First-principles data

Task: estimate the r2SCAN with half a core hole result for an O atom (neighbours Ga at 1.89 Å (which has 4 O), Ga at 1.92 Å (4 O), In at 2.20 Å (5 O), Zn at 2.20 Å (5 O); 2.54 Å from the defect) at an O vacancy (charge +2; the missing O was bonded to 3 In and 1 Ga; nearest metals Ga at 2.2 Å, In at 2.2 Å, In at 2.3 Å, In at 2.6 Å and Ga at 3.4 Å) in glassy InGaZnO<sub>4</sub> (1 eV line broadening, absolute energy scale set by the measured peak of ZnO) (remark: not checked against measurements; a learned potential made the glass).
Answer: O K-edge σ<sub>abs</sub> at peak 1 of 3 1.06 Mb, cross section at the 2nd of 3 maxima in the O K-edge NEXAFS 1.08 Mb and O K-edge absorption cross section at the 3rd of 3 peaks 0.55 Mb